## Ga5AlP4As2 (Cm), (010) surface, 5.8 Å film
hybrid DFT (HSE06) results
γ_surf: 0.80 J/m^2

## MoCr4 (I4/m), (101) surface, 10.6 Å film
DFT (r2SCAN) results
remark: doubtful
min. internuclear distance: 2.261 Å